DFT results

We ran HSE06 hybrid DFT on orthorhombic Cu2AlBSe4 [Ama2, No. 40] and found that its calculated bandgap energy is 1.04 eV. When monoclinic W5Mo [C2/m, No. 12] ((100)-plane biaxial strain: +2.4%) is calculated with DFT (PBEsol), the calculated bandgap energy is 0.00 eV. We ran HSE06+D3(BJ) on monoclinic C7H8N4Se [P2_1, No. 4] and found that its calculated bandgap energy is 3.19 eV. We ran HSE06 hybrid DFT on trigonal CsPdO6Br [P312, No. 149] ((11-20)-plane biaxial strain: +0.75%) and found that its calculated bandgap energy is 3.23 eV. We ran HSE06 hybrid DFT on monoclinic La2Ni2O5 [C2/c, No. 15] and found that its calculated bandgap energy is 2.40 eV. When rhombohedral Pd3SeS5 [R3, No. 146] ((0001) biaxial strain, ε_∥ = +2%, ε_⊥ = 0) is calculated with r²SCAN+D3(BJ), the calculated bandgap energy is 0.00 eV. When orthorhombic Fe14AlPb [Cmmm, No. 65] (constrained to the Fe14AlGe lattice) is calculated with HSE12, the calculated bandgap energy is 0.00 eV. We ran AM05 on FeCoPt [P63/mmc] (at 6 GPa) and found that its calculated bandgap energy is 0.00 eV.